We ran PET-OMAD-S (machine-learned potential) on Cs2PtP2 (Cmcm) and found that its energy of formation is -0.58 eV per atom. When GaIn2BAs4 (P3m1) is calculated with r²SCAN-L, the energy of formation is -0.03 eV per atom.